Computed values

## Zr<sub>5</sub>Hf<sub>2</sub>C<sub>3</sub>N<sub>4</sub> in Cm, No. 8, neutral V<sub>Zr</sub> defect (site 1 of 5), 42-atom cell, from the pure elements
DFT-r2SCAN results
E<sub>f</sub>: 7.83 eV

## TiV5Sn2 in P-4m2, neutral V vacancy (next to 2 Ti), 32-atom cell, from the pure elements
DFT-PBEsol results
E<sub>f</sub>: 1.22 eV

## Nb2Cr in I4/mmm, neutral Nb vacancy, 27-atom cell, Nb-rich
DFT-PBEsol results
E<sub>f</sub>: 3.57 eV

## Cu<sub>2</sub>Y<sub>2</sub>P<sub>3</sub> in P-1, No. 2, neutral P<sub>Cu</sub> defect (site 2 of 2), 28-atom cell, from the pure elements
SOGGA results
remark: doubtful: it includes the strain energy of another functional's geometry
E<sub>f</sub>: 2.01 eV